formula, space group, system, theory, remark, area-normalized axial ballistic conductance of the wire at room temperature [×10¹⁵ S/m²]
P1 Ta1, "I4₁md, tetragonal", "freestanding [100]-oriented nanowire, 1.2 nm in diameter,, 24-atom Ta₁₂P₁₂ repeat unit, competing spin configuration, largest moment 0.16 μB, sum of moments 0.17 μB", PBEsol on rescaled r²SCAN geometries, not checked against measurements; functionals differ widely on its moments; another spin state competes, 0.430